Computed values

| Compound | Space group | Case | Functional | Remark | Result |
|---|---|---|---|---|---|
| Ga$_4$AsSb$_3$ | P-43m, no. 215 | - | PBE | doubtful | average DOS within approximately ±0.2 eV of the Fermi level 0.019 states/eV per atom |
| MoWN$_2$ | P-3m1, no. 164 | +1% biaxial strain in the (0001) plane | MACE-MPA-0 (machine-learned potential) | - | average volume per atom 10.1 Å3/atom |